DFT results

When a sheet of ScAgP2Se6 (P-31c) (4 layers) is calculated with DFT-LDA (remark: doubtful: the cell may not be fully relaxed), the ionization potential is 5.8 eV.
When Cd substituting for In in ScInS2 (R-3m) (1 in 7) is calculated with DFT (PBEsol), the calculated gap between filled and empty levels is 0.000 eV.
When the (110) surface plane of CrFeCoGa (F4̄3m) (8.0 Å film) is calculated with DFT (PBEsol) (remark: doubtful), the work function is 4.9 eV.
We ran r2SCAN meta-GGA on Zr₂AuC (Cmcm) and found that its density of states within about 0.2 eV of the Fermi level is 0.577 states/eV per atom.
When CoNiCu₆ (P3m1) is calculated with SevenNet-l3i5 (machine-learned potential) (remark: without LO-TO splitting), the highest zone-center phonon is 275 cm-1.
We ran r2SCAN meta-GGA on a (100) film of Mg2Ag2In (about 8 Å thick (on the ordered crystal's own axes), with Hg for the outermost Ag) and found that its work function is 4.0 eV.
We ran MACE-MPA-0 (machine-learned potential) on a neutral In interstitial in YInSe₃ (R3̄) (30-atom cell, from the pure elements) and found that its formation energy is 0.5 eV.
We ran DFT (PBEsol) on the (100) surface of Ca2MgPd2 (Immm) (8.6 Å film) and found that its surface energy is 1.0 J/m2.
We ran r2SCAN+SOC on Pb substituting for Zr in ZrTe (P-6m2) (1 in 18) and found that its density of states within about 0.4 eV of the Fermi level is 0.320 states/eV per atom.
We ran MVS on a neutral Mg vacancy in magnesium metavanadate (C2/m) (54-atom cell) and found that its net spin moment of the cell is 1.997 μB and its largest spin moment on one atom is 0.321 μB.
We ran PBEsol+D3(BJ) on Sr2SnO2S2 (C2/m) (remark: doubtful: it includes the strain energy of another functional's geometry) and found that its formation energy is -2.1 eV/atom.
When the (110) surface plane of ordered AlP₀.₅Sb₀.₅ (I4̄2d) (4.1 Å film) is calculated with HSE12 (remark: doubtful: it includes the strain energy of another functional's geometry), the surface energy is 0.6 J/m2.
When the (112̄0) surface plane of ordered LaTe₀.₇₅S₀.₂₅ (R3̄m) (10.9 Å film) is calculated with HSE06 hybrid DFT, the calculated band gap is 0.0 eV.
When CrRh₅ (P6̄2m) is calculated with vdW-DF3-opt2, the calculated band gap is 0.0 eV.
When the (100) surface of Ti5MoCu2 (I4/mmm) (8.9 Å film) is calculated with DFT (PBEsol), the work function is 4.3 eV.
We ran rev-vdW-DF2 on the (010) surface plane of Al₂GaP₂As (Imm2) (7.8 Å film) (remark: doubtful: it includes the strain energy of another functional's geometry) and found that its surface energy is 1.0 J/m2.